Computed values

Q: What does TASK give for a Ga vacancy near the interface of amorphous SiO2 on amorphous InGaZnO4 (model 2) (2.4 Å into the amorphous InGaZnO4 from interface 1) (remark: one site in one model; a metastable level in HSE06; the glass itself may hold the carrier; the defect moves or rebonds away from this site; includes a wider rearrangement of the stack; the carrier is trapped on other atoms nearby; the same calculation in HSE06 missed its lab check)?
A: The E(-2/-3) − E_V, with E_V of amorphous InGaZnO4 is 0.84 eV.

Q: What does HSE06 give for oxygen-vacancy–nitrogen complex near the interface of an amorphous Al2O3 film on amorphous InGaZnO4 (0.7 Å into the amorphous InGaZnO4 from interface 2) (remark: one site in one model; a metastable level; the glass itself may hold the carrier; the passivant doesn't stay bonded at the defect; includes a wider rearrangement of the stack; an unsure charge correction; this method missed its lab check)?
A: The E(+4/+3) − E_V, with E_V of amorphous InGaZnO4 is 2.55 eV.